{"compound": "CaSc3Pt4", "space_group": "#123", "method": "r²SCAN", "volume [Å³ per atom]": 18.4}
{"compound": "Cs2ThU3O12", "space_group": "#166", "method": "r²SCAN", "electron density-of-states effective mass [m₀]": 14, "effective DOS N_c (T = 300 K) [per cm³]": 1.3e+21, "energy separation between the two lowest conduction bands [eV]": 0.02, "hole effective mass m_p* [m₀]": 4.6, "DOS effective mass m*_DOS (holes) [m₀]": 4.4, "300 K effective density of valence-band states N_V [per cm³]": 2.3e+20}